Calculated properties

1. ordered In0.5Ga0.5Sb [C222, #21]: PET-OMat-S (machine-learned potential) lowest zone-centre optic mode frequency (negative when imaginary) 17.94 cm-1
2. Re2SSe2Te [P-3m1]: PBEsol density of states within about 0.4 eV of the Fermi energy 0.716 states/eV per atom, spin polarisation in the vicinity of the Fermi level 7.21 %, maximum spin magnetic moment on a single atom 0.285 Bohr magnetons
3. FeOCl [P2/c, #13], -1% uniaxial strain along [100]: rev-vdW-DF2 net magnetization 0.00 μB/atom
4. Ti5SiN8 [F-43m], -2% biaxial strain in the (001) plane: mBJ hole effective mass (harmonic mean over directions) 0.806 m_e